Computed values

Crystal  Symmetry  experimental value  Functional  Modulus of rigidity (G) [GPa]  Elastic modulus (E) [GPa]  Negative ratio of transverse to axial strain  ρ [g cm⁻³]  Bulk modulus B [GPa]  Elastic anisotropy index Aᵁ
In$_{2}$AuCuTe$_{4}$  I-42m  -  r2SCAN+rVV10  18.3  49.2  0.34  6.65  52.1  0.95
OsCa$_{2}$Na$_{3}$O$_{6}$  C2/m  -  r²SCAN  51.6  128  0.25  4.78  82.2  0.57
In$_{3}$PtCa$_{2}$  P6$_{3}$/mmc  -  r²SCAN  39.5  99.0  0.25  7.31  66.9  0.16
AlRu$_{3}$Ti$_{4}$  Pmmm  -  r²SCAN  90.9  237  0.30  7.35  198  0.49
MoWSc  Imma  -  r²SCAN  61.4  165  0.35  9.85  179  0.12
zirconium monoboride  R-3m  ZrB (NaCl type, Fm-3m): density = 6.5 g/cm³  r²SCAN  92.1  231  0.25  6.09  155  2.5
La4YAg  P4/mmm  -  r²SCAN  19.5  48.5  0.24  6.07  31.4  0.85
In$_{6}$Pt$_{4}$La  I-42m  -  r²SCAN  53.8  138  0.28  10.8  107  0.23